DFT results

We ran vdW-DF3-opt2 on L12 Pd3Pb and found that its density of states within about 0.4 eV of the Fermi level is 0.471 states/eV per atom.

When HfMn2As2 (I4/mmm) is calculated with OFR2, the density of states within about 0.4 eV of the Fermi level is 0.808 states/eV per atom.

We ran WC on aluminum telluride (I4_1md) and found that its electron effective mass is 0.36 electron masses.

We ran DFT-PBEsol on LaCuInGa2 (Imm2) and found that its formation energy is -0.5 eV per atom.

When ZrTiSeTe3 (Pm) is calculated with r²SCAN+rVV10, the density of states within about 0.4 eV of the Fermi level is 0.362 states/eV per atom.

When TiMoS2Te2 (P3m1) is calculated with r²SCAN+rVV10, the volume is 22 Å³ per atom.

When Ti6HfAl (P-6m2) (1 + 1 superlattice) is calculated with DFT-HSE06, the calculated band gap is 0.0 eV.

We ran DFT-PBEsol on MnFeCo6Ga4 (Cmmm) (superlattice with a 2 + 2 repeat) and found that its density is 8.968 g/cm³, its mean distance to the nearest neighbour is 2.435 Å, its lattice constant a is 3.976 Å, its lattice constant b is 11.94 Å, its lattice constant c is 11.59 Å and its mean distance from Mn to its 14 nearest neighbours is 2.615 Å.

When CoSiGe (P4/nbm) (superlattice with a 2 + 2 repeat) is calculated with DFT-PBEsol, the volume is 13 Å³ per atom.

When Ru2BC (P-6m2) (superlattice with a 1 + 1 repeat) is calculated with DFT-r2SCAN, the formation energy is 0.0 eV per atom.

When Nb2Ta2AlGa (P-3m1) (superlattice with a 2 + 2 repeat) is calculated with DFT-PBEsol, the formation energy is -0.2 eV per atom.

When Ti2GaZn3 (R-3m) is calculated with DFT-r2SCAN, the density of states within about 0.4 eV of the Fermi level is 0.456 states/eV per atom, the spin polarisation near the Fermi level is -23.40 % and the largest spin moment on one atom is 1.059 μB.

We ran PET-OMAD-S (machine-learned potential) on Cs2Zn2AsP (P-6m2) (superlattice with a 1 + 1 repeat) and found that its bulk modulus is 33 GPa.

We ran DFT-r2SCAN on Ti6ZnSn (P4/mmm) (superlattice with a 2 + 2 repeat) and found that its density of states within about 0.4 eV of the Fermi level is 1.222 states/eV per atom.

When HfNbCr4 (F-43m) is calculated with MACE-MPA-0 (machine-learned potential), the volume is 15 Å³ per atom.

When RbAlBiH (R3m) is calculated with DD-r²SCANH, the calculated band gap is 1.5 eV.

We ran DFT-r2SCAN on Sc4Ag2MgCu (C2/m) (superlattice with a 2 + 2 repeat) and found that its calculated band gap is 0.0 eV.

When Ba2CrWNi2As4 (C222) (superlattice with a 2 + 2 repeat) is calculated with DFT-PBEsol, the density of states within about 0.4 eV of the Fermi level is 0.612 states/eV per atom, the spin polarisation near the Fermi level is 4.73 % and the largest spin moment on one atom is 2.314 μB.

When MgMnSe2 (P4/mmm) (superlattice with a 3 + 3 repeat) is calculated with DFT-r2SCAN (remark: not the ground state), the formation energy is -1.2 eV per atom.

We ran SevenNet-0 (machine-learned potential) on Co4CuAg (P4/mmm) (superlattice with a 1 + 1 repeat) (remark: doubtful: it relaxed to a cell whose proportions differ from the given one's by over 8%) and found that its bulk modulus is 189 GPa.

When MnCu (Pmmm) (superlattice with a 1 + 1 repeat) is calculated with DFT-PBEsol, the magnetic moment is 0.4 μB per atom.

We ran DFT-PBEsol on Ta8MnFeP2 (P422) (superlattice with a 1 + 1 repeat) and found that its volume is 15 Å³ per atom.

When MnCo3Ga4 (P4/mmm) is calculated with PET-OMat-S (machine-learned potential), the bulk modulus is 148 GPa.

We ran rev-vdW-DF2 on SrLaAu4Sn4 (P4mm) (superlattice with a 1 + 1 repeat) and found that its density of states within about 0.4 eV of the Fermi level is 0.403 states/eV per atom.